First-principles data

Hf2Ti3O10 (R-3m, rhombohedral) was studied in PBE, where its computed energy gap equals 1.5 eV. Nb3Ag (Pm-3m, cubic) was studied in PET-OMat-S (machine-learned potential), where its average volume per atom equals 18 Å^3/atom. CoNiSi4 (P4/mmm, tetragonal) was studied in LDA, where its average volume per atom equals 12 Å^3/atom. Within MACE-MPA-0 (machine-learned potential), ScTiCu2 (P4/mmm, tetragonal) (-3.6% (001) biaxial strain) is found to have an energy relative to the unstrained structure of 14.71 meV atom⁻¹ and an average of the two in-plane principal stresses (tension taken as positive) of -3.646 GPa. Within SevenNet-0 (machine-learned potential), Sn3SiGe4 (P3m1, trigonal) is found to have a ΔEf of 0.1 eV/atom. MnGeO3 (R3c, rhombohedral) (-3.6% (0001) biaxial strain, out-of-plane dimension fixed) was studied in PBE, where its max. atomic spin moment ms equals 4.270 μ_B, its energy relative to the unstrained structure equals 45.10 meV atom⁻¹ and its average of the two in-plane principal stresses (tension taken as positive) equals -20.73 GPa. When unstrained MnGeO3 (orthopyroxene (enstatite type), Pbca) is measured, the ordered moment is 4.04 μB (for Mn, 4.2 K, second Mn sublattice, neutron diffraction). AgSbS2 (R3m) was studied in r²SCAN, where its lowest q = 0 optical phonon frequency ν_opt (minus sign if imaginary) equals 19.05 cm-1. ScAl3N4 (P-43m, cubic) was studied in PBEsol, where its lowest q = 0 optical phonon frequency ν_opt (minus sign if imaginary) equals 267.6 cm-1, its relative permittivity εr (electronic contribution, averaged over directions) equals 5.421, its direction-averaged n(0) equals 2.328 and its Δn (ne − no) equals 0.000. Within TPSS, Sr2TiRuO6 (P4/mmm, tetragonal) is found to have an average volume per atom of 12 Å^3/atom. Within MACE-MPA-0 (machine-learned potential), scheelite SrWO4 (I41/a, tetragonal) (at 2.5 GPa) is found to have an average volume per atom of 15 Å^3/atom. Mg3ZnO4 (Pmmm, orthorhombic) (uniaxial strain ∥ [100]: -3%) was studied in PBEsol, where its lattice parameter a equals 2.903 Å, its lattice parameter b equals 4.266 Å, its lattice constant c equals 5.995 Å, its theoretical density equals 4.525 g/cm3, its average nearest-neighbor distance equals 2.080 Å and its minimum distance from Zn to its nearest neighbors equals 2.111 Å. Within PW91, a sheet of MoS2 (+3% uniaxial strain along a shortest lattice vector) is found to have an energy relative to the unstrained structure of 9.251 meV atom⁻¹ and a 2D uniaxial stress σ (positive in tension) of 3.225 N/m. CdZnTe2 (R3m, rhombohedral) (-0.75% (0001) biaxial strain) was studied in bond-order (force field), where its energy relative to the unstrained structure equals 0.591 meV atom⁻¹ and its average of the two in-plane principal stresses (tension taken as positive) equals -0.487 GPa. Na3YBr6 (Fm-3m, cubic) was studied in MACE-MPA-0 (machine-learned potential), where its ΔEf equals -1.7 eV/atom. Pb2SSe (R-3m, rhombohedral) was studied in PBE, where its average volume per atom equals 29 Å^3/atom. GaAlP2 (Pmn21, orthorhombic) (+1.5% (001) biaxial strain) was studied in PBEsol (remark: without LO-TO splitting), where its highest phonon wavenumber at q = 0 (without LO–TO splitting) equals 430 cm-1.